Calculated properties

Q: What does DFT-r2SCAN give for Al4CuLa in Cmcm?
A: The Cu quadrupolar coupling constant CQ (absolute value) is 4.86 MHz and the Cu NQR frequency ν_NQR (highest line) is 2.51 MHz.

Task: estimate the DFT-r2SCAN result for SnIn2Pt2RuY3 in Amm2.
Answer: In quadrupolar coupling constant CQ (absolute value) 78.6 MHz, In NQR frequency ν_NQR (highest line) 12.8 MHz, principal EFG component Vzz at the Sn site -2.31 ×10²¹ V/m² and ηQ(Sn) 0.67

Task: estimate the r2SCAN+U result for NiBO3 in R-3c.
Answer: B quadrupolar coupling constant CQ (absolute value) 2.71 MHz, B NQR frequency ν_NQR (highest line) 1.36 MHz, principal EFG component Vzz at the O site -10.4 ×10²¹ V/m², ηQ(O) 0.45, O quadrupolar coupling constant CQ (absolute value) 6.42 MHz and O NQR frequency ν_NQR (highest line) 1.85 MHz

Task: estimate the DFT-r2SCAN result for HfCoZn2 in Pmmn.
Answer: Co quadrupolar coupling constant CQ (absolute value) 28.1 MHz, Co NQR frequency ν_NQR (highest line) 6.01 MHz, principal EFG component Vzz at the Zn site 3.24 ×10²¹ V/m², ηQ(Zn) 0.32, Zn quadrupolar coupling constant CQ (absolute value) 9.56 MHz and Zn NQR frequency ν_NQR (highest line) 2.81 MHz

Q: What does DFT-r2SCAN give for EuB2F8 in C2/m?
A: The B quadrupolar coupling constant CQ (absolute value) is 0.096 MHz and the B NQR frequency ν_NQR (highest line) is 0.054 MHz.

Q: What does r2SCAN+U give for SnCrSbO6 in P-31c?
A: The O quadrupolar coupling constant CQ (absolute value) is 6.79 MHz and the O NQR frequency ν_NQR (highest line) is 1.89 MHz.

Q: What does DFT-r2SCAN give for CsH2ClF8 in P-1?
A: The H quadrupolar coupling constant CQ (absolute value) is 0.272 MHz, the H NQR frequency ν_NQR (highest line) is 0.205 MHz, the principal EFG component Vzz at the Cl site is -0.78 ×10²¹ V/m², the ηQ(Cl) is 0.65, the Cl quadrupolar coupling constant CQ (absolute value) is 1.54 MHz and the Cl NQR frequency ν_NQR (highest line) is 0.822 MHz.

Q: What does DFT-r2SCAN give for AlPdCu2Se4 in I-42m?
A: The Al quadrupolar coupling constant CQ (absolute value) is 1.91 MHz, the Al NQR frequency ν_NQR (highest line) is 0.572 MHz, the principal EFG component Vzz at the Se site is 6.74 ×10²¹ V/m² and the ηQ(Se) is 0.98.

Task: estimate the DFT-r2SCAN result for Sn2PdMgSr in I-4m2.
Answer: Mg quadrupolar coupling constant CQ (absolute value) 1.51 MHz, Mg NQR frequency ν_NQR (highest line) 0.452 MHz, principal EFG component Vzz at the Pd site 0.24 ×10²¹ V/m², ηQ(Pd) 0.00, Pd quadrupolar coupling constant CQ (absolute value) 3.87 MHz and Pd NQR frequency ν_NQR (highest line) 1.16 MHz

Task: estimate the DFT-r2SCAN result for RbSbSO4F2 in Pna21.
Answer: Sb quadrupolar coupling constant CQ (absolute value) 488 MHz, Sb NQR frequency ν_NQR (highest line) 145 MHz, principal EFG component Vzz at the S site -3.21 ×10²¹ V/m², ηQ(S) 0.63, S quadrupolar coupling constant CQ (absolute value) 5.38 MHz and S NQR frequency ν_NQR (highest line) 2.86 MHz

Q: What does DFT-r2SCAN give for Rh6La2As3 in P-62m?
A: The As quadrupolar coupling constant CQ (absolute value) is 12.5 MHz and the As NQR frequency ν_NQR (highest line) is 6.49 MHz.

Task: estimate the DFT-r2SCAN result for Al2Pd8V in C2/m.
Answer: Al quadrupolar coupling constant CQ (absolute value) 3.71 MHz and Al NQR frequency ν_NQR (highest line) 1.03 MHz